## Y4Mg3Co2 (P2/m)
DFT-r2SCAN results
total magnetic moment per atom: 0.00 Bohr magnetons per atom

## Ra2BiPaO6 (R-3)
DFT-HSE06 results
calculated electronic band gap: 4.04 eV

## LiAg₃Bi₂O₆ (No. 182)
DD-r2SCANH with spin-orbit coupling results
calculated electronic band gap: 2.43 eV

## Na₂AlMoO₄ (No. 12)
r2SCAN+U results
mass density: 4.67 g/cm^3